Simulation summary

| Formula | Symmetry | Case | Method | Density of states N(E) averaged over approximately E_F ± 0.2 eV [states/eV per atom] |
|---|---|---|---|---|
| ScWO4(010) surface | Cmmm, orthorhombic | 3.5 Å slab | GGA-PBEsol | 0.637 |
| RhNi | I41/amd | (100) surface, 9.0 Å film | GGA-PBEsol | 1.897 |